First-principles data

Formula & Case & Theory & Remark & Result \\
\hline
β-Si3N4(0001) with Si-H and NH surface densities of 6.0 and 6.0 nm⁻² & reaction N-H* + Hf(NMe2)4 → N-Hf(NMe2)3* + HNMe2 (Hf(NMe2)4 = tetrakis(dimethylamido)hafnium), 1.50 nm² periodic slab model & ωB97M-V//r2SCAN+rVV10 & r2SCAN+rVV10 missed its lab check on barriers & activation barrier from the adsorbed state 0.90 eV; apparent barrier (transition state vs. separated reactants) -0.13 eV \\
TiN (100), bare & reaction [C4H9S]* + SiH3(NSi2H6) → NSi2H6* + [C4H9S]SiH3 at a full inhibitor layer of butanethiol (bound by BuSH → C4H9S* + ½ H2; 5.6 per nm²), less one molecule per cell,, A = 1.78 nm², P = 10 Pa & transition-state theory on r2SCAN+rVV10 & not checked against measurements; a higher saddle may lie on the way; an unconfirmed saddle; its electronic state is in doubt; other bonds change too; the reference layer relaxed to a lower form; with estimated vibrations & log10(A / s⁻¹) for the reaction from the adsorbed state at 250 °C 8.5; common logarithm of the forward reaction rate coefficient (per second, from the adsorbed state) at 250 °C -9.3 \\
amorphous Al2O3 surface with an OH density of 7.2 nm⁻² & reaction C4H7O2* + H2 → nPrCOOH + H* at a full inhibitor layer of butanoic acid (bound by nPrCOOH + OH* → C4H7O2* + H2O; 4.5 per nm²), A = 1.11 nm², P = 10 Pa & transition-state theory on HSE06-D3(BJ)//r2SCAN+rVV10 & r2SCAN+rVV10 missed its lab check on layers' densities and losses; a higher saddle may lie on the way; one patch of a glass that a learned potential made; the reference surface relaxed to a lower form; the slab has a lower form & Arrhenius activation energy Ea with the adsorbed state as initial state, T = 250 °C 1.82 eV; common logarithm of the forward reaction rate coefficient (per second, from the adsorbed state) at 250 °C -6.1; log10(k_rev/s⁻¹) at 250 °C 7.7; log10 of the fraction of impinging molecules that react at 250 °C -19.9 \\
amorphous HfO2 with a surface F density of 6.7 nm⁻² & reaction F* + Hf(NMe2)4 → NMe2* + HfF(NMe2)3 (Hf(NMe2)4 = tetrakis(dimethylamido)hafnium), A = 1.19 nm², P = 10 Pa & transition-state theory on rev-vdW-DF2//r2SCAN+rVV10 & not checked against measurements; one patch of a glass that a learned potential made; the slab has a lower form & Arrhenius activation energy for desorption of the gaseous product at 250 °C 1.57 eV; decadic logarithm of the rate constant for release of the gaseous product from the surface in s⁻¹ at 250 °C 6.2 \\